Calculated properties

YCuS2 [P3m1] was studied in DFT-r2SCAN, where its effective mass of electrons equals 0.77 mₑ.

HfTiZr8In2 [C2/m] was studied in PET-OMat-S (machine-learned potential), where its transverse elastic wave velocity in the polycrystal equals 1.976 km s⁻¹ and its Debye temperature from elastic constants equals 235.1 K.

Within DFT-PBEsol, the (110) surface of cubic MnRuCoSn [F-43m] (d_slab = 8.6 Å) is found to have a WF of 4.56 eV.

Within r²SCAN+D3(BJ), a neutral Ga interstitial in In5GaSe4S2 [P3m1] (36-atom cell, from the pure elements) is found to have a ΔEf of 1.86 eV.

The (11-20) surface of rhombohedral Sn2Ge3Se2Te3 [R3m] (d_slab = 4.2 Å) was studied in rMS-RPBEl, where its ionization energy equals 4.77 eV.

B substituting for Ge (site 1 of 2) in CuGe2P3 [Cc] (1 in 12) was studied in DFT-r2SCAN, where its a-axis lattice constant equals 6.492 angstrom, its b-axis length equals 11.22 angstrom, its lattice parameter c equals 6.485 angstrom, its average distance from the impurity site to the 4 nearest atoms equals 2.044 angstrom and its ΔV/V (per-atom volumes) equals -2.958 %.

Within DFT-r2SCAN, the (110) surface of tetragonal Zr4WZn3 [P4/mmm] (d_slab = 11.8 Å) is found to have a surface energy σ of 1.92 J/m2.

Nb substituting for Cd in cinnabar CdTe [P3121] (1 in 12) was studied in WC (remark: doubtful: the moment doesn't fit the electron count, so bands are partly filled on this k-mesh), where its theoretical widest DOS gap near the Fermi level EF equals 0.373 eV and its theoretical HOMO-LUMO energy gap ΔEHL equals 0.000 eV. In experiments on undoped CdTe (F-43m), the band gap is 1.5 eV (bulk).

Ag4Si2TeSe5 [Cm] was studied in DFT-r2SCAN, where its average distance from Te to its 4 nearest neighbors equals 2.699 angstrom and its average distance from Se to its 4 nearest neighbors equals 2.548 angstrom.

Within DFT-PBEsol, Ba_{Sr} in rhombohedral LiSr3IrO6 [R-3c] (1 of 12 replaced) is found to have a substitutional energy of 0.43 eV.

A slab model of the (0001) surface of Rh2Co (~13 Å thick ({111} of the parent cubic lattice), outermost Rh replaced by Ru) was studied in DFT-PBEsol, where its total magnetic moment per atom equals 0.56 Bohr magnetons per atom.

Within DFT-r2SCAN, monoclinic Ba4Ag2N [P21/m] is found to have a heat of formation of -0.34 eV per atom.